DFT results

With SevenNet-l3i5 (machine-learned potential), we obtain for intermetallic HfPd3Au2 [Cmmm, orthorhombic] (remark: without LO-TO splitting) a maximum zone-center phonon frequency (no LO-TO splitting) of 158 1/cm. Calculations on ordered Zr0.5Ti0.5As [P-6m2, hexagonal] with HSE06 yield a density of electronic states g(E) within roughly 0.2 eV on either side of the Fermi level of 0.281 states/eV per atom. With PET-OMat-S (machine-learned potential), we obtain for AuSnSb2 (gold tin antimonide) [Cmmm, orthorhombic] a lowest zone-center optical phonon frequency (negative if imaginary) of 50.80 1/cm. Calculations on AsCd2I [I-42d, tetragonal] with HSE06 yield a volume of 34 Å³/atom. With AM05, we obtain for NaBa2AgBr6 (sodium barium silver bromide) [R3, rhombohedral] (external pressure of 1 GPa) a volume of 33 Å³/atom. With B3LYP, we obtain for Ca2CdO6Se [R3, rhombohedral] (with the lattice vectors of Ca2CdTeO6) a theoretical min. direct gap of 3.030 eV. Calculations on Pb6SnTe7 (lead tin telluride) [R-3m, rhombohedral] with PBEsol yield a G_VRH of 27.84 GPa, a Young's modulus E in the Hill approximation of 69.26 GPa, a C11 of 80.90 GPa, a C12 of 19.39 GPa and a C13 of 34.99 GPa. With HSEsol, we obtain for intermetallic ZrZn7 [Fm-3m, cubic] a theoretical band gap Eg of 0.0 eV. Calculations on MgZn2CdTeSSe2 [Pm] with PBEsol+D3(BJ) yield a formation enthalpy of -0.7 eV/atom. With PBEsol, we obtain for CsKBiF6 (cesium potassium bismuth fluoride) [P3m1, trigonal] a lowest zone-center optical phonon frequency (negative if imaginary) of -32.16 1/cm. Calculations on Na2MoBr6 (sodium molybdenum bromide) [R-3, rhombohedral] (under uniaxial strain of -3% in the [11-20] direction) with rVV10 yield a density of electronic states g(E) within roughly 0.2 eV on either side of the Fermi level of 0.597 states/eV per atom, a degree of spin polarisation around EF of 100 %, a maximum site-projected spin moment of 1.657 μB, a strain-induced change in total energy of 1.927 meV atom⁻¹ and a tension-positive uniaxial stress of -0.737 GPa. With LAK, we obtain for MgRh2NiC [P4/mmm] a density of electronic states g(E) within roughly 0.2 eV on either side of the Fermi level of 0.257 states/eV per atom. Calculations on RaSr2Se3 (radium strontium selenide) [P-3m1, trigonal] with vdW-DF2 yield a lowest zone-center optical phonon frequency (negative if imaginary) of 54.47 1/cm. Calculations on ordered CaSe0.5Te0.5 [P-6m2, hexagonal] with HSE06 yield a theoretical band gap Eg of 3.1 eV. With HISS+SOC, we obtain for intermetallic Mo3Al2 [P4/mbm, tetragonal] a theoretical band gap Eg of 0.0 eV. With OFR2, we obtain for Be2SeTe [I-42d] a formation enthalpy of -0.6 eV/atom. With optB88-vdW, we obtain for BrCl5MnRb2 [I4mm, tetragonal] (remark: doubtful: it includes the strain energy of another functional's geometry) a formation enthalpy of -1.7 eV/atom. Calculations on α-SeSn [Pnma, orthorhombic] (+4.5% [010]/[100] shear strain) with optB88-vdW (remark: without LO-TO splitting) yield a maximum zone-center phonon frequency (no LO-TO splitting) of 175 1/cm. With PET-OMAD-S (machine-learned potential), we obtain for KNa2P (potassium sodium phosphide) [Pmmn, orthorhombic] (biaxial ε∥ = +0.75%, (001) plane) a volume of 28 Å³/atom. Calculations on YMnSi (yttrium manganese silicide) [P4/nmm, tetragonal] with rSCAN yield a magnetic moment of 0.7 Bohr magnetons per atom. With PET-MAD-S 1.6 (machine-learned potential), we obtain for B7P2As3Sb2 [R3m] (+2.4% biaxial strain in the (11-20) plane) a strain-induced change in total energy of 16.21 meV atom⁻¹ and an average of the two in-plane principal stresses (tension taken as positive) of 7.291 GPa. Calculations on ordered LiAlS1.5Se0.5 [C2, monoclinic] with PBEsol yield a theoretical band gap Eg of 3.2 eV. With OFR2, we obtain for GaAl4N2As3 [R3m] a density of electronic states g(E) within roughly 0.2 eV on either side of the Fermi level of 0.052 states/eV per atom. Calculations on As6In7P [R3m, rhombohedral] (under uniaxial strain of +2% in the [11-20] direction) with PBEsol yield a volume of 28 Å³/atom. With AM05, we obtain for Rb2PdCl4 (rubidium palladium chloride) [P4/mmm, tetragonal] a theoretical min. direct gap of 1.701 eV. Calculations on wurtzite-stannite Ag2S4SiZn (biaxial ε∥ = -2%, (001) plane) with r²SCAN yield a longest S–neighbour distance in the first coordination sphere of 2.581 angstrom and a strain along the (001) plane normal of 1.616 %. Calculations on Na5BiF8 (sodium bismuth fluoride) [C2/m, monoclinic] with PBEsol (remark: doubtful: it relaxed to a cell whose proportions differ from the given one's by over 8%) yield a polycrystalline transverse sound velocity of 1.832 km/s and a θD from the mean sound velocity of 243.7 K. With LDA, we obtain for intermetallic TiZr2Mo [Fm-3m, cubic] a theoretical band gap Eg of 0.0 eV. Calculations on MgCo6P4 (magnesium cobalt phosphide) [P-6m2, hexagonal] with vdW-DF3-opt2 yield a density of electronic states g(E) within roughly 0.4 eV on either side of the Fermi level of 0.582 states/eV per atom. With PBEsol, we obtain for antiperovskite BInSc3 a highest zone-center phonon frequency of the computed cell of 517.3 1/cm, a Poisson's ratio (Voigt–Reuss–Hill average) of 0.218, a polycrystalline P-wave velocity of 6.061 km/s, a polycrystalline transverse sound velocity of 3.639 km/s and a θD from the mean sound velocity of 441.8 K. With PET-OMAD-S (machine-learned potential), we obtain for intermetallic Y6Zn4GaSn [C2/m, monoclinic] (remark: without LO-TO splitting) a maximum zone-center phonon frequency (no LO-TO splitting) of 187 1/cm. With LDA, we obtain for BaMg2S2Se [Immm, orthorhombic] (under uniaxial strain of -3% in the [001] direction) a volume of 23 Å³/atom.